First-principles data

We ran DD-r2SCANH on gamma-Si3N4 (Fd-3m) (+3% uniaxial strain along [111]) and found that its calculated smallest direct gap is 5.080 eV. Measurements on unstrained Si3N4 (γ, spinel, Fd-3m) find a band gap of 5.05 eV.